Calculated properties

a free-standing (010) film of 8 cation layers cut from polar orthorhombic (Pca21) ZrO2, polar axis c, bare
functional: PBEsol on r2SCAN+rVV10 geometries
remark: not checked against measurements
specific surface energy (mean of both faces): 1.71 J/m^2
excess energy over the monoclinic bulk crystal (space group P21/c): 409.9 meV per cation
E(parent bulk) − E(monoclinic P21/c bulk): 52.3 meV per cation
magnitude of the vacuum-level step across the film: 0.00 eV

T-phase (P42/nmc) HfO2 (110) film with 6 layers of metal ions and vacuum on both sides, Miller indices referred to a 3.6 × 3.6 × 5.2 Å cell, under +3% biaxial strain, clean surfaces, symmetry-constrained
functional: LDA on r2SCAN+rVV10 geometries
remark: not checked against measurements; keeps its phase only while its symmetry is held
specific surface energy (mean of both faces, relative to the equally strained crystal): 2.40 J/m^2
energy with respect to strain-free monoclinic bulk (P21/c): 929.1 meV per cation
magnitude of the vacuum-level step across the film: 0.00 eV

antipolar Pbca Hf0.5Zr0.5O2 (001) slab in vacuum (6 cation layers), clean film at a biaxial strain of +1.5%, Hf planes alternating with Zr planes, indexed to a 10.0 × 5.2 × 5.1 Å bulk cell
functional: PBEsol on r2SCAN+rVV10 geometries
remark: not checked against measurements
specific surface energy (mean of both faces, relative to the equally strained crystal): 1.69 J/m^2
energy with respect to strain-free monoclinic bulk (P21/c): 540.8 meV per cation
bulk energy change from the unstrained monoclinic (P21/c) phase to the parent crystal at the slab's strain: 65.9 meV per cation
magnitude of the vacuum-level step across the film: 0.01 eV

free-standing brookite TiO2 nanosheet with (111) faces and 5 cation layers, indices based on a 9.2 × 5.4 × 5.1 Å unit cell, bare surfaces
functional: r2SCAN+rVV10
remark: not checked against measurements
specific surface energy (mean of both faces): 1.22 J/m^2
magnitude of the vacuum-level step across the film: 0.00 eV